First-principles data

ωB97M-V//ωB97X-D3(BJ) predicts that the gas-phase oxidative addition Ir(C2H4)(acac) + CH3CH2I → Ir(C2H4)(C2H5)(acac)I (acac: acetylacetonate) (remark: this method missed its lab check on transition metals' reaction enthalpies) has a molar reaction enthalpy ΔrH at T = 298 K of -217.6 kJ mol⁻¹, a free enthalpy of reaction ΔrG at 100 °C and 1 bar of -145.2 kJ mol⁻¹, a free enthalpy of reaction ΔrG at 200 °C and 1 bar of -125.4 kJ mol⁻¹, a free enthalpy of reaction ΔrG at 300 °C and 1 bar of -105.6 kJ mol⁻¹ and a free enthalpy of reaction ΔrG at 400 °C and 1 bar of -86.0 kJ mol⁻¹.

PBE0-D3(BJ)//ωB97X-D3(BJ) predicts that the gas-phase oxidative addition Mo(EtCp)2 + SiH4 → MoH(EtCp)2(SiH3) (remark: the same calculation in ωB97M-V missed its lab check on transition metals' reaction enthalpies) has a molar reaction enthalpy ΔrH at T = 298 K of -149.0 kJ mol⁻¹.

CCSD(T)//ωB97X-D3(BJ) predicts that the gas-phase formation of Sn(CH3)4 and Al(CH3)2Cl from Sn(CH3)3Cl and Al(CH3)3 via ligand exchange (remark: not checked against measurements) has a molar reaction enthalpy ΔrH at T = 298 K of -49.3 kJ mol⁻¹.

r²SCAN-D4//ωB97X-D3(BJ) predicts that the gas-phase formation of MoO2ClF and SiCl3F from MoO2F2 and SiCl4 via ligand exchange (remark: not checked against measurements) has a molar reaction enthalpy ΔrH at T = 298 K of -51.9 kJ mol⁻¹.